When LiSrBiMoO₆ in #146 is calculated with r2SCAN, the magnetic moment per atom is 0.00 μB per atom. When Li₃Cd₆In₃Te₄Se₈ in #81 is calculated with r2SCAN+rVV10, the volume is 29.2 A^3/atom. When AuAl in #62 is calculated with r2SCAN, the ΔE_f is -0.40 eV/atom. Experimentally, AuAl (phase not stated) has a formation enthalpy of -18.5 kcal/mol (298 K). When SrCa2SnTe4 in P4/mmm is calculated with r2SCAN+rVV10, the elastic shear modulus is 25 GPa and the modulus of elasticity is 62 GPa.